First-principles data

AlAsBN (P-6m2, no. 187), +1% (0001) biaxial strain | HSE06@PBE | calculated smallest direct gap: 1.350 eV
MgO2Zn (P3m1, no. 156), uniaxial [11-20] strain of -2.4% | DFT (PBE) | energy relative to the unstrained cell: 2.893 meV/atom | uniaxial stress, positive in tension: -3.077 GPa
CeCsO2 (P4/mmm, no. 123) | MACE-MPA-0 (machine-learned potential) (remark: doubtful: it relaxed to a cell whose proportions differ from the given one's by over 8%) | shear modulus (Hill average): 29.99 GPa | Young's modulus (Hill average): 73.34 GPa | Poisson's ratio (Hill average): 0.223 | longitudinal speed of sound in a polycrystal: 4.065 km/s | transverse speed of sound in a polycrystal: 2.428 km/s | elastic Debye temperature: 274.0 K
BaN8Si6 (Imm2, no. 44), +1% biaxial strain in (100), no Poisson relaxation | DFT (PBE) | hole mass (harmonic mean over directions): 1.670 m_e | energy relative to the unstrained cell: 2.873 meV/atom | mean in-plane stress, positive in tension: 3.898 GPa